CH₃CHCH* → CH₃CCH* + H* on Ir(100) by harmonic transition-state theory on optB88-vdW//rev-vdW-DF2 (remark: the same calculation in rev-vdW-DF2 missed its lab check on barriers) -> log10(kf/s⁻¹) at 200 °C 12.6, log10(kf/s⁻¹) at 300 °C 12.7, log10(kf/s⁻¹) at 400 °C 12.7, log₁₀(k_−1/s⁻¹), reverse step, per site with θ = 1 for each reacting adsorbate, T = 300 °C 3.6
the reaction Ru(CH2CHCHCH2)(PhEt)* → Ru(CH2CHCHCH2)* + PhEt* on Ru(10-11), PhEt: ethylbenzene by harmonic transition-state theory on RPBE//rev-vdW-DF2 (remark: an adsorbate's ring lies on the surface, and has nearly left its metal) -> log10(kf/s⁻¹) at 200 °C 9.4, log10(kf/s⁻¹) at 300 °C 9.9, log10(kf/s⁻¹) at 400 °C 10.3
the reaction Rh(CF3C(O)CC(CF3)O)(CO)2* → Rh(CO)2* + CF3C(O)CC(CF3)O* on Rh(111) by harmonic transition-state theory on optB88-vdW//rev-vdW-DF2 (remark: the same calculation in rev-vdW-DF2 missed its lab check on barriers; the saddle has no imaginary mode on a rigid slab; the barrier may be far too high, as the path may not begin at the reactant's lowest pose) -> log10(kf/s⁻¹) at 200 °C 9.2, log10(kf/s⁻¹) at 300 °C 9.9, log10(kf/s⁻¹) at 400 °C 10.3
the reaction Si3H8* → SiH3SiHSiH3* + H* on Si-terminated C54-TiSi2(111) precovered with 10.3 CH3 per nm², 1.36 nm² cell by harmonic transition-state theory on rev-vdW-DF2 (remark: this method missed its lab check on clean surfaces' barriers; the surface itself rearranges; it may split as it lands; the layer has a lower arrangement that the search missed; the layer rearranges into a lower form than its reference; may include a further rebuilding of the surface; the barrier may be too low, as DFT didn't follow the whole path) -> log10(kf/s⁻¹) at 200 °C -5.1, log10(kf/s⁻¹) at 300 °C -2.2, log10(kf/s⁻¹) at 400 °C -0.1
cyclo[CCCHCHCHCH]_ads → cyclo[CCCCHCHCH]_ads + H_ads at the Si/Ti-terminated Ti₅Si₃(0001) surface by harmonic transition-state theory on RPBE//rev-vdW-DF2 (remark: the program warned about an electronic state) -> log10(kf/s⁻¹) at 200 °C -3.9, log10(kf/s⁻¹) at 300 °C -1.0, log10(kf/s⁻¹) at 400 °C 1.0, log₁₀(k_−1/s⁻¹), reverse step, per site with θ = 1 for each reacting adsorbate, T = 300 °C -3.7
reaction Pt(MeCp)(CH3)* → Pt(MeCp)* + CH3* on Pt(111) by harmonic transition-state theory on RPBE//rev-vdW-DF2 (remark: an adsorbate's ring lies on the surface, and has nearly left its metal) -> log10(kf/s⁻¹) at 200 °C 5.0, log10(kf/s⁻¹) at 300 °C 6.3, log10(kf/s⁻¹) at 400 °C 7.3
elementary step CH₂N* → HCN* + H* on the Al/Cu-terminated η2-CuAl(001) surface, with cell axes ordered b < c < a by harmonic transition-state theory on RPBE//rev-vdW-DF2 -> log10(kf/s⁻¹) at 200 °C 0.0, log10(kf/s⁻¹) at 300 °C 2.3, log10(kf/s⁻¹) at 400 °C 3.9, log₁₀(k_−1/s⁻¹), reverse step, per site with θ = 1 for each reacting adsorbate, T = 300 °C 6.8
the reaction MoH2Cp2* → MoH2(Cp)* + (Cp)* on Mo/Si-terminated tetragonal MoSi2(110) by harmonic transition-state theory on RPBE//rev-vdW-DF2 -> log10(kf/s⁻¹) at 200 °C 10.8, log10(kf/s⁻¹) at 300 °C 11.2, log10(kf/s⁻¹) at 400 °C 11.4, log₁₀(k_−1/s⁻¹), reverse step, per site with θ = 1 for each reacting adsorbate, T = 300 °C 11.2, log10 of the probability of reaction per surface impingement from the gas at 300 °C -0.1